{"formula": "interstitial H in amorphous In-Ga-Zn oxide (In:Ga:Zn = 1:3:6)", "case": "32 sampled sites that can trap electrons, Fermi level at the conduction band minimum", "xc": "DD-PBE0", "remark": "a learned potential made the glass", "share of sites most stable in charge state +1 [%]": 56, "share of sites most stable in charge state -1 [%]": 44}
{"formula": "H interstitial in 1:4:1 (In:Ga:Zn) amorphous In-Ga-Zn oxide", "case": "32 sampled sites that can trap electrons, Fermi level at the conduction band minimum", "xc": "HISS", "remark": "a learned potential made the glass", "share of sites most stable in charge state +1 [%]": 56, "share of sites most stable in charge state -1 [%]": 44}
{"formula": "interstitial H in amorphous Ga-Zn oxide (Ga:Zn = 2:1)", "case": "32 sampled sites that can trap electrons, Fermi level at the conduction band minimum", "xc": "HSE06", "remark": "a learned potential made the glass", "share of sites most stable in charge state +1 [%]": 75, "share of sites most stable in charge state -1 [%]": 25}
{"formula": "H interstitial in 1:1:2 (In:Ga:Zn) amorphous In-Ga-Zn oxide", "case": "32 sampled sites that can trap electrons, Fermi level at the conduction band minimum", "xc": "r²SCAN", "remark": "a learned potential made the glass", "share of sites most stable in charge state +1 [%]": 100}